Calculated properties

With r2SCAN, intrinsic part, bands filled at 300 K, we obtain for TaCuAl intermetallic in Amm2, #38 a collinear spin Hall conductivity from r2SCAN with spins parallel to the spin current of 251 ħ/e S/cm and a spin Hall conductivity (r2SCAN) of -143 ħ/e S/cm.
With r2SCAN, we obtain for the (103) surface of Sc3IrSi3 in Pnma a vacuum work function of 3.73 eV.
With r2SCAN, we obtain for Sc$_4$BS$_3$ in Cmmm, #65 a volume of 17.2 Å^3/atom.
Calculations on a (100) slab of WMoB (tungsten molybdenum boride) in Fmmm, #69 with r2SCAN yield a vacuum work function of 5.01 eV.
Calculations on ScNbNi$_2$Sn$_2$ intermetallic in R3m, #160 with r2SCAN yield a modulus of elasticity in shear of 78 GPa and a Young's modulus of 194 GPa.
With r2SCAN, we obtain for Ba$_5$Ag$_6$ intermetallic in Cmmm, #65 a net magnetization of 0.00 μB/atom.
Calculations on LaAu intermetallic in Cmcm, #63 with Meep, on r2SCAN yield a wire-grid polarizer extinction ratio at 193 nm of 21.7 dB and a wire-grid transmittance T at λ = 193 nm of 28 %.
With HSE06, we obtain for stannite CdAg$_2$GeSe$_4$ a formation enthalpy of -0.41 eV atom⁻¹.